| crystal | symmetry | method | remark | formation energy [eV/atom] | measured |
|---|---|---|---|---|---|
| GaCu2BSe4 | No. 82 | PET-MAD-S 1.6+D3(BJ) (machine-learned potential) | - | -0.4 | - |
| GeSiO4 | No. 150 | SevenNet-l3i5 (machine-learned potential) | - | -2.2 | - |
| GaInS3 | No. 161 | DFT (PBEsol) | - | -0.6 | - |
| CdHgZr2S6 | R32 | DFT (PBEsol) | - | -1.0 | - |
| Cs2ZrCl6 | Fm-3m | SCAN | doubtful: it includes the strain energy of another functional's geometry | -2.3 | formation enthalpy -1992 kJ/mol (298 K) |
| Ni2CoFe2Mn | No. 10 | DFT (PBE) | - | 0.0 | - |
| Pt2HfSe3S2Te | No. 8 | optB88-vdW | - | -0.7 | - |
| Ag3KSe2 | No. 12 | PET-OMAD-S (machine-learned potential) | - | -0.4 | - |
| SiGe3N4O2 | P1 | PBE+D3(BJ) | doubtful: it includes the strain energy of another functional's geometry | -0.8 | - |
| YLaO3 | No. 155 | DFT (PBEsol) | - | -3.5 | - |
| α-TiCl3 | No. 148 | optB86b-vdW | doubtful: it includes the strain energy of another functional's geometry | -1.8 | formation enthalpy -172.5 kcal/mol (BiI3 type, 298 K) |
| Ga2CO | No. 156 | WC | doubtful: it includes the strain energy of another functional's geometry | -0.4 | - |